formula  symmetry  theory  calculated band gap [eV]  observed
fcc metallic silver  -  LDA (VWN)  0.00  band gap = 0 eV (a metal, no gap)
Ni₃Fe  Pmmn  r2SCAN+rVV10  0.00  -